H abstraction from H<sub>2</sub>O* to give OH* and H* on Mo(321) bearing 1.2 PhEt per nm², 1.67 nm² cell, PhEt: ethylbenzene / harmonic transition-state theory on rev-vdW-DF2 (remark: this method missed its lab check on clean surfaces' barriers; any barrier to entering the layer is left out) / log10 γ (reaction probability per gas-phase collision with the surface, no blocking by the layer, 300 °C) 0.0